First-principles data

alpha-quartz silicon(IV) oxide (P3221, no. 154), point defect Li_i, total magnetization (μB): 1 for q = 0, 0 for q = -1
functional: HISS + one-dimensional multiphonon theory with HSE06 coupling
remark: one charge is never the lowest (negative U); one vibration describes it poorly; such values missed their lab check badly, and real capture can be far faster
σn(T = 300 K) for direct multiphonon capture of an electron at a defect of charge 0: 1e-19 cm²

indium gallium zinc oxide (P2/m, no. 10), point defect Se_O, no cation disorder, O site with first shell of 2 Ga + 2 Zn at mean distance 2.03 Å, net spin moment 0 μB in charge state +2 and 1 μB in charge state +1
functional: HISS + one-dimensional multiphonon theory with HSE06 coupling
remark: one charge is never the lowest (negative U); one vibration describes it poorly; from an extrapolated curve; other routes probably dominate; such values missed their lab check badly, and real capture can be far faster
σn(T = 300 K) for direct multiphonon capture of an electron at a defect of charge +2: 1.3e-15 cm²

zinc blende Si0.5Ge0.5, point defect Ni_Si, alloy with ordered site occupancy, spin-only moment 1 μ_B at charge state +1, 2 μ_B at charge state 0
functional: r2SCAN + one-dimensional multiphonon theory with HSE06 coupling
remark: the same atoms are lower as another defect; the spin is unsure; the carrier changes its orbital on the way; from an extrapolated curve; such values missed their lab check badly, and real capture can be far faster
hole trapping cross-section at room temperature, direct multiphonon mechanism, trap charge 0 before capture: 5.8e-14 cm²

diamond (carbon), point defect Ga_C, total magnetization (μB): 1 for q = 0, 0 for q = -1
functional: HISS + one-dimensional multiphonon theory with HSE06 coupling
remark: from an extrapolated curve; other routes probably dominate; such values missed their lab check badly, and real capture can be far faster
hole trapping cross-section at room temperature, direct multiphonon mechanism, trap charge -1 before capture: 5e-17 cm²

monoclinic hafnium(IV) oxide, nearest-neighbor H_i–N_i pair, total magnetic moment 1 μB for q = +1 and 0 μB for q = 0, metastable configuration at q = 0
functional: DD-r2SCAN + one-dimensional multiphonon theory with HSE06 coupling
remark: one charge is never the lowest (negative U); other routes probably dominate; such values missed their lab check badly, and real capture can be far faster
σn(T = 300 K) for direct multiphonon capture of an electron at a defect of charge +1: 7.4e-24 cm²

rutile titanium(IV) oxide, point defect Ag_Ti, total magnetic moment 0 μB for q = -1 and 1 μB for q = -2, metastable configuration at q = -2
functional: DD-r2SCAN + one-dimensional multiphonon theory with HSE06 coupling
remark: the spin is unsure; a lower electronic state was found; depends on the cell's size; from an extrapolated curve; depends on where the coupling is taken; such values missed their lab check badly, and real capture can be far faster
σn(T = 300 K) for direct multiphonon capture of an electron at a defect of charge -1: 2.1e-19 cm²

4H-carborundum (P63mc, no. 186), point defect W_Si, Si(k) site, total magnetization 0 μ_B (q = +2) and 1 μ_B (q = +1)
functional: HSE06 + one-dimensional multiphonon theory
remark: other routes probably dominate; such values missed their lab check badly, and real capture can be far faster
hole trapping cross-section at room temperature, direct multiphonon mechanism, trap charge +1 before capture: 1.4e-21 cm²
hole trapping cross-section at 150 K, direct multiphonon mechanism, trap charge +1 before capture: 1.9e-22 cm²
hole trapping cross-section at 450 K, direct multiphonon mechanism, trap charge +1 before capture: 5.2e-21 cm²
direct multiphonon hole capture coefficient at room temperature for the defect in charge state +1: 1.3e-14 cm³/s
Ea(σp) near 300 K, q = +1 before capture: 0.08 eV

wurtzite gallium mononitride (P63mc, no. 186), point defect Ge_N, total magnetization (μB): 2 for q = +1, 1 for q = 0
functional: r2SCAN + one-dimensional multiphonon theory with HSE06 coupling
remark: from an extrapolated curve; other routes probably dominate; depends on where the coupling is taken; such values missed their lab check badly, and real capture can be far faster
σn(T = 300 K) for direct multiphonon capture of an electron at a defect of charge +1: 2.7e-21 cm²

β-trisilicon tetranitride, nearest-neighbor C_Si–H_i pair, total magnetic moment 1 μB for q = -2 and 0 μB for q = -3, metastable configuration at q = -3
functional: HISS + one-dimensional multiphonon theory with HSE06 coupling
remark: it has rearranged away from the named sites; one charge is never the lowest (negative U); from an extrapolated curve; other routes probably dominate; depends on where the coupling is taken; such values missed their lab check badly, and real capture can be far faster
hole trapping cross-section at room temperature, direct multiphonon mechanism, trap charge -3 before capture: 5.8e-22 cm²

beta-gallium sesquioxide, nearest-neighbor V_O–H_i pair, O site with Ga coordination number 3 and average bond distance 1.91 Å, supercell moment 1 μB for charge +2, 0 μB for charge +1, metastable atomic arrangement for charge +2
functional: HSE06 + one-dimensional multiphonon theory
remark: one charge is never the lowest (negative U); the pair isn't bound at some charges; the host also self-traps holes; from an extrapolated curve; the repulsion is overstated; such values missed their lab check badly, and real capture can be far faster
hole trapping cross-section at room temperature, direct multiphonon mechanism, trap charge +1 before capture: 6.7e-24 cm²
hole trapping cross-section at 450 K, direct multiphonon mechanism, trap charge +1 before capture: 5.1e-22 cm²
direct multiphonon hole capture coefficient at room temperature for the defect in charge state +1: 4e-17 cm³/s
Ea(σp) near 300 K, q = +1 before capture: 0.31 eV

c-boron monoarsenide, point defect V_B, total magnetization (μB): 1 for q = -2, 0 for q = -3
functional: DD-r2SCAN + one-dimensional multiphonon theory with HSE06 coupling
remark: the carrier changes its orbital on the way; such values missed their lab check badly, and real capture can be far faster
σn(T = 300 K) for direct multiphonon capture of an electron at a defect of charge -2: 4.3e-20 cm²

wurtzite AlN (P63mc), interstitial C, net spin 1 μB at charge -1 and 0 μB at charge -2, in a metastable form at charge -2
functional: r2SCAN + one-dimensional multiphonon theory with HSE06 coupling
remark: such values missed their lab check badly, and real capture can be far faster
σn(T = 300 K) for direct multiphonon capture of an electron at a defect of charge -1: 2.3e-17 cm²